Relaxed structures from a DFT study of interstitial H in amorphous In-Si oxide (In:Si = 14:1)

They can include metastable forms and reference structures, such as a clean host or a free molecule. Learned potentials proposed many of the starting structures, and made any amorphous part.

A periodic cell (HIn56O92Si4, charge +1), relaxed in HSE06:
153
Lattice="12.5708 0 0 0 12.5708 0 0 0 12.5708" pbc="T T T"
O 11.209 7.761 0.078
O 10.543 0.511 0.201
In 8.601 5.004 0.207
O 1.538 0.326 0.365
O 12.225 10.371 0.37
O 11.078 5.163 0.578
In 5.147 3.382 0.891
O 7.715 1.328 1.028
In 2.767 6.526 0.967
In 12.206 1.125 1.156
Si 10.954 6.646 1.192
O 3.873 10.113 1.242
O 4.652 5.462 1.381
O 6.452 7.398 1.372
In 3.272 12.135 1.401
O 3.326 2.435 1.528
O 1.584 4.956 1.55
O 9.444 6.805 1.737
In 6.819 12.188 1.677
O 1.744 8.163 1.85
In 8.296 8.671 1.824
H 0.376 7.414 2.011
O 8.535 4.352 2.115
O 12.097 6.965 2.348
Si 5.559 6.423 2.351
In 11.78 10.404 2.358
O 6.954 10.216 2.524
O 0.39 2.38 2.62
O 6.02 2.767 2.635
O 9.973 9.569 2.704
O 5.034 12.251 2.732
In 8.116 2.438 2.751
In 2.192 3.524 2.938
In 4.937 9.502 2.854
O 11.905 12.384 2.877
O 10.073 1.971 3.137
O 4.455 7.399 3.062
O 2.449 12.354 3.257
Si 1.846 8.653 3.395
O 6.384 5.662 3.517
In 8.583 5.709 3.678
O 0.472 9.461 3.731
O 8.072 0.074 3.82
In 11.474 3.306 3.852
O 8.191 7.797 3.913
O 3.077 9.556 3.894
O 3.74 4.521 3.983
In 0.846 0.695 4.161
In 12.489 6.31 4.343
O 1.788 7.269 4.288
In 10.313 0.252 4.432
In 3.999 0.576 4.416
In 5.633 3.759 4.438
O 10.589 5.157 4.388
O 0.732 4.431 4.451
In 7.213 10.882 4.615
O 2.413 2.103 4.684
In 9.935 8.992 4.687
O 7.741 3.206 4.838
In 3.576 6.367 4.891
O 5.59 9.554 4.895
O 10.942 10.83 5.009
O 11.875 1.76 5.205
O 5.327 1.818 5.42
O 11.324 7.63 5.404
In 7.5 1.226 5.668
In 6.924 7.782 5.678
O 8.325 9.624 5.829
In 0.209 10.119 5.804
O 8.214 5.947 5.896
In 3.753 9.901 5.91
O 0.946 12.055 5.872
In 1.948 3.6 6.068
O 9.502 1.011 6.246
O 4.991 7.134 6.193
O 3.767 12.027 6.262
O 6.7 11.985 6.264
In 10.272 6.074 6.501
O 1.966 9.166 6.527
O 5.74 4.277 6.604
O 2.95 5.295 6.573
In 7.855 4.038 6.885
In 11.047 2.144 7.129
O 0.217 3.579 7.283
O 9.958 4.081 7.325
In 1.99 0.334 7.436
In 5.083 2.363 7.496
O 2.866 2.286 7.562
O 7.261 2.03 7.667
O 9.655 7.796 7.675
O 6.976 8.281 7.734
In 4.601 5.718 7.796
O 12.036 6.051 7.793
O 12.193 9.691 7.787
In 5.372 11.732 7.806
In 8.539 9.842 7.937
O 4.271 9.962 8.048
O 12.477 0.917 8.156
O 9.752 11.504 8.226
Si 0.181 4.737 8.419
In 1.985 9.291 8.597
In 11.778 11.521 8.627
In 11.441 7.921 8.788
O 1.703 11.399 8.842
In 8.476 0.516 8.89
O 4.762 0.769 8.927
O 1.708 4.987 8.926
O 3.489 7.385 8.868
O 7.872 4.674 8.991
In 5.327 8.454 8.99
O 7.061 11.321 9.007
O 4.749 3.891 9.086
In 8.09 6.885 9.085
O 10.171 1.97 9.276
In 2.811 3.24 9.538
In 9.871 4.189 9.618
O 5.992 6.51 9.608
O 0.805 7.883 9.641
O 12 4.074 9.741
O 10.063 6.422 9.929
O 8.354 8.933 9.872
In 12.191 1.794 10.179
O 1.832 1.556 10.294
In 6.518 3.636 10.284
In 2.329 6.487 10.339
O 7.194 1.651 10.466
O 11.163 9.391 10.496
O 12.169 12.219 10.59
In 1.729 11.943 10.92
O 8.967 12.103 10.865
In 5.355 0.564 10.967
O 5.725 9.119 10.956
O 2.059 9.778 11.04
In 7.468 10.507 11.034
In 9.61 8.101 11.349
O 2.357 4.271 11.384
O 9.139 3.494 11.483
O 4.562 2.362 11.664
O 8.049 6.712 11.72
In 0.312 8.725 11.688
O 3.716 11.922 11.692
In 5.94 6.782 11.792
In 10.657 11.202 11.775
In 8.86 1.421 11.896
O 3.869 7.311 11.91
In 3.97 9.684 11.854
O 1.133 6.708 12.041
O 6.418 4.584 12.126
O 0.092 2.604 12.165
O 6.343 11.773 12.247
In 2.363 2.254 12.286
In 0.403 4.678 12.377
O 8.8 9.683 12.563

A periodic cell (HIn56O92Si4, charge +1), relaxed in r2SCAN:
153
Lattice="12.5708 0 0 0 12.5708 0 0 0 12.5708" pbc="T T T"
O 10.494 0.585 0.102
In 0.11 4.779 0.058
In 8.466 5.018 0.221
O 10.688 5.306 0.174
O 11.171 7.891 0.297
O 12.251 10.47 0.323
O 1.341 0.428 0.353
O 7.613 1.264 1.036
In 5.189 3.296 0.962
In 2.713 6.444 0.971
O 1.863 4.502 1.209
Si 10.852 6.591 1.197
In 12.005 1.192 1.27
O 6.447 7.306 1.333
O 4.119 10.469 1.273
In 3.11 12.347 1.322
O 4.574 5.398 1.492
O 3.389 2.103 1.609
O 2.028 8.307 1.641
In 6.685 12.085 1.614
O 9.369 6.774 1.817
In 8.275 8.643 1.828
O 8.506 4.273 2.111
O 12.103 6.183 2.118
In 11.751 10.354 2.293
Si 5.546 6.404 2.366
O 6.975 10.158 2.49
O 0.454 2.324 2.657
O 6.018 2.673 2.711
O 9.953 9.552 2.705
In 8.173 2.324 2.77
In 4.907 9.581 2.93
O 11.914 12.322 2.908
O 10.227 1.964 2.975
In 2.26 3.399 2.98
O 4.53 7.433 3.122
Si 1.876 8.612 3.221
O 5.426 12.034 3.306
O 2.567 12.304 3.275
O 6.383 5.618 3.515
O 0.452 9.326 3.586
In 8.57 5.651 3.707
O 8.234 0.18 3.897
In 11.53 3.301 3.899
O 8.161 7.775 3.925
O 3.026 9.526 3.9
O 1.818 7.154 4.005
O 3.704 4.462 4.087
In 12.452 6.325 4.149
In 0.889 0.589 4.177
O 0.777 4.432 4.394
In 10.364 0.209 4.493
In 4.078 0.568 4.485
In 5.668 3.773 4.467
O 10.582 5.13 4.465
In 7.083 11.036 4.568
O 2.425 2.025 4.736
In 9.863 9.002 4.701
O 7.828 3.249 4.825
In 3.552 6.394 4.909
O 5.571 9.568 4.965
O 10.965 10.775 5.059
O 11.904 1.709 5.214
O 11.395 7.681 5.324
O 5.387 1.854 5.473
In 7.567 1.28 5.711
In 6.892 7.848 5.66
In 0.202 9.929 5.748
O 8.25 9.722 5.779
O 8.235 5.999 5.921
In 3.716 9.856 5.929
O 0.935 11.921 5.882
In 1.99 3.638 6.039
O 4.962 7.179 6.216
O 9.556 1.025 6.332
O 3.754 12.012 6.288
O 6.752 12.055 6.342
In 10.335 6.12 6.482
O 1.959 9.012 6.509
O 5.769 4.329 6.596
O 2.928 5.356 6.631
In 7.894 4.105 6.88
In 11.087 2.208 7.147
O 0.236 3.634 7.243
O 9.996 4.123 7.346
In 2.009 0.323 7.395
O 2.891 2.297 7.514
In 5.145 2.391 7.519
O 9.682 7.866 7.616
O 7.314 2.098 7.71
O 6.957 8.327 7.732
In 4.633 5.75 7.822
O 12.073 6.099 7.816
O 12.261 9.661 7.814
In 5.353 11.749 7.814
In 8.525 9.879 7.891
O 12.536 0.982 8.142
O 4.207 10.002 8.077
O 9.793 11.496 8.226
Si 0.187 4.756 8.421
In 11.842 11.564 8.518
In 1.95 9.284 8.604
In 8.502 0.514 8.845
In 11.432 7.947 8.832
O 4.67 0.792 8.923
O 3.447 7.453 8.859
O 1.676 11.419 8.859
O 7.885 4.771 8.957
O 1.692 4.94 9.016
In 5.295 8.506 8.994
O 7.048 11.313 8.993
O 4.828 3.876 9.09
In 8.085 6.948 9.054
O 10.153 1.995 9.305
In 2.87 3.188 9.458
In 9.864 4.254 9.63
O 5.943 6.541 9.578
O 11.967 4.076 9.716
O 0.797 7.886 9.735
O 10.076 6.482 9.912
O 8.374 8.953 9.862
In 12.146 1.845 10.209
In 6.652 3.664 10.294
In 2.342 6.523 10.346
O 7.092 1.61 10.447
O 1.773 1.716 10.4
O 12.116 12.261 10.528
O 11.167 9.363 10.555
O 8.922 12.097 10.834
In 5.244 0.61 10.96
O 5.68 9.124 10.999
In 7.437 10.502 11.014
In 1.624 11.963 10.955
O 2.027 9.803 11.124
O 2.939 4.518 11.226
O 8.843 3.507 11.375
In 9.614 8.1 11.389
H 3.875 4.426 11.453
O 4.445 2.397 11.74
O 8.01 6.722 11.66
In 10.639 11.219 11.713
O 3.599 12.013 11.706
In 5.906 6.863 11.766
In 0.309 8.699 11.794
In 8.737 1.4 11.867
O 3.822 7.349 11.949
In 3.922 9.708 11.967
O 6.285 4.615 12.133
O 1.075 6.573 12.071
O 0.029 2.756 12.22
O 6.259 11.782 12.183
In 2.233 2.401 12.414
O 8.763 9.698 12.563

A periodic cell (HIn56O92Si4, charge +1), relaxed in HSE06:
153
Lattice="12.5708 0 0 0 12.5708 0 0 0 12.5708" pbc="T T T"
In 0.242 4.803 0.022
O 11.138 7.744 0.076
O 1.355 0.34 0.323
In 8.548 5.059 0.252
O 12.103 10.417 0.353
O 10.887 5.184 0.579
In 5.131 3.379 0.966
In 2.703 6.58 1.014
O 7.872 1.116 1.107
In 12.042 1.25 1.25
O 4.162 10.331 1.225
Si 10.869 6.68 1.259
O 6.415 7.322 1.331
In 3.003 12.038 1.257
O 4.546 5.451 1.478
O 3.299 2.469 1.561
O 1.605 4.951 1.574
In 6.718 12.086 1.649
O 9.291 6.781 1.665
O 2.055 8.413 1.697
In 8.25 8.637 1.827
O 8.478 4.277 2.119
O 11.978 6.915 2.35
Si 5.535 6.41 2.371
In 11.727 10.351 2.353
O 6.991 10.155 2.519
O 6.03 2.644 2.647
O 0.434 2.382 2.663
O 9.942 9.513 2.7
In 8.177 2.333 2.776
O 11.922 12.36 2.831
In 4.953 9.55 2.936
O 10.225 1.962 2.978
In 2.211 3.543 2.987
O 4.541 7.435 3.157
O 2.587 12.441 3.165
Si 1.901 8.676 3.276
O 5.426 12.006 3.303
O 6.377 5.591 3.488
O 0.509 9.444 3.635
In 8.564 5.644 3.7
O 8.233 0.147 3.931
In 11.508 3.314 3.912
O 8.181 7.738 3.926
O 3.072 9.617 3.888
In 0.895 0.666 4.118
O 3.731 4.487 4.114
O 1.846 7.244 4.096
In 12.483 6.359 4.205
In 4.079 0.587 4.446
In 5.668 3.735 4.439
O 10.572 5.129 4.433
In 10.366 0.236 4.473
O 0.746 4.465 4.467
In 7.099 11.006 4.592
O 2.426 2.068 4.715
In 9.888 8.976 4.691
O 7.804 3.203 4.822
In 3.559 6.39 4.944
O 5.595 9.534 4.976
O 10.975 10.792 4.973
O 11.902 1.722 5.203
O 11.367 7.66 5.388
O 5.391 1.832 5.461
In 7.574 1.24 5.724
In 6.911 7.819 5.663
In 0.218 10.009 5.729
O 8.284 9.686 5.782
O 0.979 11.969 5.786
O 8.234 5.952 5.918
In 3.736 9.93 5.903
In 1.985 3.629 6.061
O 5.011 7.1 6.228
O 9.575 1.025 6.309
O 3.769 12.05 6.266
O 6.769 12.014 6.363
In 10.316 6.088 6.484
O 1.976 9.077 6.462
O 5.775 4.267 6.604
O 2.942 5.329 6.667
In 7.889 4.06 6.874
In 11.098 2.167 7.168
O 0.247 3.585 7.288
O 9.984 4.084 7.346
In 1.977 0.312 7.361
O 2.885 2.266 7.521
In 5.134 2.365 7.515
O 9.66 7.824 7.642
O 7.306 2.055 7.708
O 6.966 8.297 7.726
In 4.669 5.693 7.816
O 12.037 6.042 7.846
O 12.232 9.669 7.757
In 5.365 11.749 7.822
In 8.505 9.853 7.898
O 4.277 9.987 8.01
O 12.509 0.902 8.126
O 9.736 11.483 8.259
Si 0.151 4.705 8.459
In 1.949 9.241 8.528
In 11.781 11.534 8.48
In 11.412 7.929 8.807
O 1.771 11.358 8.786
In 8.473 0.507 8.89
O 4.72 0.782 8.938
O 3.413 7.498 8.874
O 7.859 4.729 8.954
In 5.296 8.479 8.961
O 4.78 3.842 9.108
O 1.655 4.924 9.057
In 8.07 6.912 9.057
O 7.04 11.351 9.053
O 10.137 1.949 9.322
In 2.81 3.163 9.45
O 5.907 6.51 9.547
In 9.845 4.23 9.612
O 11.934 4.013 9.742
O 0.773 7.915 9.685
O 8.319 8.942 9.85
O 10.047 6.443 9.911
O 1.75 1.62 10.34
In 6.616 3.67 10.305
In 2.312 6.534 10.322
In 12.052 1.747 10.371
O 7.134 1.64 10.484
O 11.117 9.369 10.497
O 12.188 12.137 10.459
In 1.695 11.925 10.83
O 8.934 12.086 10.937
In 5.289 0.579 10.963
O 5.666 9.111 10.952
In 7.419 10.492 11.044
O 1.984 9.797 11.198
O 2.825 4.42 11.304
O 8.901 3.561 11.416
In 9.551 8.099 11.352
H 3.764 4.371 11.513
O 7.979 6.671 11.607
In 10.68 11.237 11.648
In 0.241 8.712 11.738
O 3.618 11.957 11.687
O 4.482 2.322 11.756
In 5.898 6.815 11.766
In 8.785 1.454 11.868
O 3.827 7.326 11.927
In 3.908 9.606 11.915
O 1.102 6.633 12.031
O 6.259 4.607 12.128
O 0.243 2.801 12.24
O 6.279 11.801 12.222
O 10.785 0.915 12.27
In 2.323 2.216 12.339
O 8.686 9.631 12.559

A periodic cell (HIn56O92Si4, charge +1), relaxed in r2SCAN:
153
Lattice="12.5708 0 0 0 12.5708 0 0 0 12.5708" pbc="T T T"
O 11.166 7.814 0.125
In 8.612 5.028 0.231
O 10.362 0.431 0.306
O 1.389 0.407 0.359
O 10.964 5.188 0.365
O 12.224 10.45 0.383
In 5.171 3.34 0.928
O 7.566 1.288 1.044
In 2.608 6.42 0.994
In 12.062 1.113 1.123
Si 10.973 6.612 1.191
O 6.436 7.295 1.318
O 4.197 10.465 1.272
In 3.163 12.325 1.314
O 1.598 4.627 1.361
O 4.527 5.407 1.493
O 3.333 2.179 1.564
In 6.721 12.067 1.628
O 9.394 6.729 1.666
O 2.145 8.355 1.65
H 0.316 3.49 1.802
In 8.296 8.604 1.782
O 8.55 4.253 2.122
O 12.108 6.721 2.281
O 0.213 2.691 2.368
Si 5.535 6.391 2.356
In 11.77 10.42 2.383
O 7.017 10.133 2.489
O 9.983 9.511 2.63
O 5.961 2.685 2.708
In 8.114 2.333 2.779
In 4.955 9.56 2.937
O 12.042 12.451 2.878
In 2.313 3.469 2.976
O 10.141 1.972 3.125
O 4.576 7.432 3.16
Si 1.928 8.639 3.224
O 5.436 12.011 3.306
O 2.597 12.325 3.262
O 6.395 5.591 3.48
O 0.535 9.398 3.602
In 8.572 5.651 3.677
O 8.206 0.151 3.884
O 8.193 7.752 3.886
O 3.083 9.55 3.909
In 11.436 3.334 3.977
O 1.854 7.187 4.019
O 3.731 4.485 4.094
In 12.491 6.356 4.217
In 0.938 0.464 4.304
In 10.357 0.247 4.444
O 0.741 4.419 4.426
In 4.105 0.571 4.479
In 5.671 3.777 4.485
O 10.575 5.193 4.477
O 2.375 2.048 4.649
In 9.886 8.994 4.626
In 7.111 11.009 4.574
O 7.801 3.243 4.844
O 11.034 10.8 4.849
In 3.573 6.414 4.914
O 5.607 9.551 4.986
O 11.997 1.719 5.193
O 11.425 7.75 5.375
O 5.374 1.851 5.492
In 7.567 1.265 5.712
In 6.914 7.831 5.661
O 8.309 9.694 5.761
In 0.189 9.859 5.75
O 8.214 5.989 5.915
In 3.729 9.862 5.931
O 0.977 11.836 5.97
In 1.958 3.615 6.052
O 4.984 7.164 6.233
O 9.584 1.057 6.268
O 3.759 12.023 6.292
O 6.784 12.027 6.349
In 10.306 6.139 6.486
O 1.98 8.974 6.5
O 5.766 4.311 6.63
O 2.935 5.332 6.591
In 7.889 4.091 6.902
In 11.105 2.177 7.146
O 0.23 3.602 7.33
O 10 4.127 7.343
In 2.025 0.291 7.495
O 2.867 2.293 7.528
In 5.12 2.393 7.544
O 9.657 7.837 7.649
O 7.314 2.067 7.708
O 6.962 8.327 7.731
In 4.606 5.744 7.824
O 12.077 6.109 7.765
O 12.212 9.634 7.777
In 5.367 11.741 7.806
In 8.526 9.866 7.887
O 12.518 0.896 8.134
O 4.22 9.993 8.072
O 9.773 11.512 8.182
Si 0.216 4.809 8.424
In 1.98 9.235 8.58
In 11.808 11.479 8.605
In 11.435 7.929 8.825
In 8.486 0.517 8.872
O 4.684 0.775 8.921
O 1.75 5.041 8.903
O 3.462 7.452 8.878
O 1.655 11.341 8.888
O 7.877 4.72 8.996
In 5.314 8.501 9.01
O 7.041 11.308 9.007
O 4.764 3.899 9.113
In 8.076 6.913 9.074
O 10.213 2.02 9.261
In 2.808 3.235 9.505
In 9.878 4.219 9.627
O 5.946 6.52 9.578
O 0.801 7.889 9.708
O 12.044 4.208 9.805
O 10.095 6.442 9.908
O 8.355 8.947 9.854
In 12.183 1.764 10.155
O 1.807 1.564 10.295
In 6.567 3.674 10.33
In 2.357 6.514 10.371
O 7.121 1.644 10.457
O 11.162 9.413 10.505
O 12.101 12.22 10.598
O 8.938 12.126 10.815
In 5.271 0.604 10.962
O 5.677 9.099 11.022
In 7.429 10.5 11.008
In 1.651 11.924 10.962
O 2.042 9.787 11.172
O 2.301 4.279 11.312
In 9.604 8.095 11.348
O 8.994 3.482 11.437
O 8.027 6.693 11.62
O 4.498 2.417 11.691
O 3.626 12.018 11.731
In 5.913 6.792 11.778
In 0.293 8.729 11.779
In 10.586 11.168 11.784
In 8.744 1.395 11.912
O 3.817 7.265 11.947
In 0.233 4.704 12.046
O 1.072 6.671 12.05
In 3.911 9.605 12.023
O 12.535 2.601 12.121
O 6.382 4.607 12.188
O 6.308 11.802 12.186
In 2.284 2.355 12.302
O 8.784 9.713 12.533

A periodic cell (HIn56O92Si4, charge +1), relaxed in HSE06:
153
Lattice="12.5708 0 0 0 12.5708 0 0 0 12.5708" pbc="T T T"
O 11.167 7.786 0.083
O 10.427 0.472 0.238
In 8.622 5.026 0.235
O 1.409 0.387 0.348
O 10.999 5.182 0.403
O 12.172 10.427 0.399
In 5.133 3.373 0.93
In 2.611 6.435 0.966
In 12.103 1.107 1.114
O 7.656 1.226 1.09
Si 10.972 6.622 1.187
O 6.425 7.306 1.315
O 4.179 10.408 1.26
In 3.14 12.237 1.298
O 1.551 4.704 1.4
O 4.524 5.435 1.475
O 3.301 2.286 1.554
O 9.388 6.743 1.639
In 6.73 12.056 1.635
O 2.141 8.322 1.69
H 0.295 3.5 1.805
In 8.303 8.614 1.791
O 8.572 4.264 2.126
O 12.064 6.804 2.306
O 0.191 2.705 2.365
Si 5.537 6.395 2.355
In 11.761 10.419 2.4
O 7.009 10.127 2.493
O 5.982 2.708 2.673
O 9.97 9.531 2.653
In 8.117 2.351 2.783
In 4.96 9.538 2.931
O 12.052 12.455 2.871
In 2.298 3.516 2.977
O 10.121 1.972 3.175
O 4.588 7.427 3.178
O 2.605 12.39 3.233
Si 1.928 8.635 3.252
O 5.429 12.01 3.288
O 6.406 5.578 3.455
O 0.544 9.42 3.612
In 8.579 5.662 3.672
O 8.211 0.12 3.927
O 8.2 7.747 3.896
O 3.09 9.566 3.899
In 11.429 3.332 3.984
O 3.755 4.503 4.064
O 1.846 7.211 4.088
In 12.48 6.359 4.208
In 0.94 0.503 4.285
O 0.734 4.432 4.434
In 10.351 0.252 4.459
In 4.11 0.574 4.471
In 5.676 3.765 4.472
O 10.572 5.18 4.475
O 2.365 2.078 4.641
In 9.887 8.997 4.639
In 7.101 10.997 4.582
O 7.781 3.211 4.854
In 3.576 6.397 4.921
O 11.034 10.808 4.852
O 5.603 9.539 4.98
O 11.997 1.732 5.2
O 11.394 7.725 5.368
O 5.36 1.854 5.483
In 7.574 1.246 5.724
In 6.92 7.821 5.665
In 0.195 9.912 5.745
O 8.306 9.688 5.77
O 8.221 5.97 5.912
In 3.731 9.908 5.908
O 0.991 11.873 5.938
In 1.938 3.606 6.064
O 5.013 7.108 6.22
O 9.594 1.057 6.277
O 3.758 12.039 6.286
O 6.745 12.027 6.334
In 10.299 6.133 6.488
O 1.983 9.036 6.483
O 5.779 4.281 6.634
O 2.963 5.29 6.591
In 7.891 4.074 6.902
In 11.101 2.171 7.159
O 0.224 3.6 7.344
O 9.992 4.119 7.351
In 2.011 0.291 7.485
O 2.857 2.279 7.537
In 5.118 2.379 7.537
O 7.316 2.044 7.71
O 9.662 7.837 7.653
O 6.969 8.304 7.732
In 4.631 5.719 7.811
O 12.058 6.104 7.782
O 12.203 9.662 7.761
In 5.372 11.736 7.815
In 8.521 9.851 7.896
O 4.252 9.981 8.034
O 12.508 0.877 8.139
O 9.752 11.504 8.203
Si 0.194 4.805 8.439
In 1.987 9.243 8.543
In 11.78 11.482 8.605
In 11.431 7.942 8.816
In 8.477 0.509 8.898
O 4.725 0.771 8.927
O 1.727 5.045 8.918
O 3.462 7.458 8.863
O 1.705 11.336 8.878
O 7.872 4.704 9.001
In 5.316 8.488 8.994
O 7.049 11.308 9.009
O 4.756 3.88 9.11
In 8.074 6.903 9.079
O 10.225 2.011 9.275
In 2.791 3.246 9.498
In 9.871 4.213 9.633
O 5.944 6.516 9.575
O 0.805 7.935 9.682
O 12.026 4.203 9.811
O 10.072 6.444 9.899
O 8.339 8.938 9.857
In 12.183 1.747 10.17
O 1.81 1.56 10.283
In 6.555 3.668 10.327
In 2.342 6.541 10.34
O 7.135 1.655 10.48
O 11.146 9.406 10.499
O 12.126 12.196 10.581
O 8.933 12.123 10.838
In 1.68 11.923 10.933
In 5.285 0.603 10.971
O 5.66 9.115 10.989
In 7.424 10.497 11.012
O 2.026 9.804 11.229
O 2.303 4.256 11.322
In 9.587 8.091 11.345
O 9.018 3.485 11.456
O 8.021 6.679 11.628
O 4.513 2.394 11.71
O 3.636 12.022 11.736
In 5.916 6.771 11.778
In 0.273 8.74 11.763
In 10.592 11.177 11.777
In 8.758 1.402 11.926
O 3.825 7.265 11.925
O 1.082 6.679 12.012
In 3.911 9.574 12.005
O 0.003 2.595 12.118
In 0.262 4.699 12.08
O 6.369 4.6 12.175
O 6.315 11.804 12.195
In 2.307 2.324 12.281
O 8.77 9.695 12.53

A periodic cell (HIn56O92Si4, charge -1), relaxed in r2SCAN:
153
Lattice="12.5708 0 0 0 12.5708 0 0 0 12.5708" pbc="T T T"
O 10.469 0.43 0.122
O 11.191 7.872 0.179
In 8.595 5.063 0.253
O 12.267 10.441 0.309
O 1.205 0.332 0.367
O 10.941 5.247 0.411
In 5.174 3.354 0.821
O 7.605 1.1 1.005
In 2.671 6.426 0.993
O 3.389 2.116 1.244
Si 10.945 6.67 1.228
O 6.426 7.257 1.338
O 4.268 10.709 1.294
In 11.848 1.229 1.36
In 2.987 12.454 1.362
O 1.563 4.728 1.497
In 6.467 12.013 1.499
O 4.53 5.323 1.581
O 2.128 8.369 1.637
O 9.364 6.764 1.669
In 8.267 8.611 1.785
O 8.411 4.293 2.127
O 12.048 6.808 2.345
In 11.718 10.351 2.259
Si 5.53 6.36 2.379
O 6.939 10.134 2.427
O 10.314 2.241 2.554
O 6.039 2.712 2.587
In 8.19 2.284 2.682
O 9.918 9.557 2.704
O 0.591 2.159 2.755
In 2.317 3.399 2.903
In 4.89 9.534 2.891
O 11.741 12.29 3.023
O 4.516 7.417 3.105
Si 1.878 8.643 3.205
O 2.483 12.287 3.314
O 5.512 12.121 3.369
H 3.633 2.161 3.516
O 6.335 5.623 3.585
O 0.489 9.424 3.569
In 8.552 5.568 3.745
In 11.554 3.279 3.822
O 8.182 7.697 3.881
O 3.05 9.541 3.888
O 8.378 0.265 3.982
O 1.816 7.205 4.023
O 3.629 4.433 4.225
In 12.51 6.254 4.211
In 0.78 0.489 4.261
In 5.628 3.711 4.401
O 0.774 4.339 4.435
In 4.02 0.619 4.495
O 10.598 5.104 4.483
In 7.104 11.068 4.495
In 9.866 8.874 4.661
O 7.841 3.255 4.788
In 10.334 12.554 4.793
In 3.54 6.416 4.91
O 5.611 9.565 4.903
O 11.639 1.672 5.17
O 10.91 10.604 5.216
O 2.114 1.648 5.435
O 11.467 7.669 5.374
O 5.385 1.869 5.529
In 6.89 7.842 5.627
In 7.545 1.329 5.728
O 8.25 9.693 5.698
In 0.213 9.762 5.752
O 8.255 6.005 5.937
In 3.78 9.811 5.918
O 0.695 11.823 6.015
In 2.03 3.638 6.117
O 4.931 7.261 6.205
O 3.766 11.961 6.244
O 6.818 12.048 6.292
In 10.369 6.104 6.511
O 2.031 8.956 6.495
O 9.477 0.967 6.598
O 5.738 4.4 6.552
O 2.85 5.448 6.632
In 7.844 4.142 6.916
In 11.074 2.278 7.155
In 2.014 0.456 7.279
O 0.24 3.676 7.313
O 9.978 4.145 7.372
In 5.114 2.493 7.551
O 9.72 7.844 7.623
O 7.271 2.176 7.694
O 2.953 2.452 7.741
O 6.996 8.317 7.695
In 5.395 11.763 7.735
In 4.577 5.801 7.805
O 12.351 9.594 7.83
In 8.581 9.841 7.821
O 12.112 6.124 7.854
O 12.534 1.046 8.092
O 4.264 10.015 8.075
O 9.89 11.4 8.224
In 11.961 11.576 8.32
Si 0.254 4.804 8.484
In 2.013 9.314 8.579
In 8.597 0.491 8.756
O 1.734 11.469 8.762
O 4.764 0.788 8.864
O 3.487 7.482 8.857
In 11.479 7.951 8.859
O 7.102 11.289 8.911
O 7.889 4.734 9.027
O 1.771 5.027 9.026
In 5.344 8.515 8.985
O 4.823 4.044 9.099
In 8.106 6.92 9.07
O 10.19 2.034 9.314
O 5.997 6.581 9.56
In 2.949 3.267 9.706
In 9.878 4.237 9.678
O 12.035 4.16 9.814
O 0.876 7.953 9.759
O 8.417 8.936 9.816
O 10.113 6.452 9.918
In 12.141 1.795 10.174
O 1.743 1.608 10.347
O 7.246 1.607 10.385
In 6.57 3.648 10.36
In 2.394 6.554 10.385
O 12.126 12.207 10.411
O 11.199 9.35 10.536
O 8.952 12.079 10.767
In 5.345 0.678 10.86
In 7.507 10.487 10.927
In 1.631 11.983 10.866
O 5.689 9.1 11.01
O 2.189 9.885 11.145
O 4.792 2.598 11.422
In 9.633 8.098 11.374
O 8.994 3.495 11.484
O 2.283 4.212 11.482
O 8.044 6.729 11.624
In 10.69 11.191 11.615
O 3.586 12.261 11.697
In 5.928 6.804 11.753
In 0.391 8.738 11.792
In 8.799 1.372 11.862
O 3.852 7.012 11.899
In 4.146 10.167 11.875
O 6.149 11.669 12.022
O 1.087 6.684 12.077
O 12.4 2.644 12.227
O 6.434 4.668 12.2
In 0.253 4.731 12.263
In 1.962 2.289 12.352
O 8.739 9.681 12.533
